First-principles data

| Crystal | System | Theory | Ga-H distance (center to ligand) [Å] | Ga-As distance [Å] | As-Ga-H angle [degrees] |
|---|---|---|---|---|---|
| gaseous GaH(AsH3) | name: (arsine)hydridogallium | ωB97X-D3(BJ) | 1.695 | 2.904 | 72 |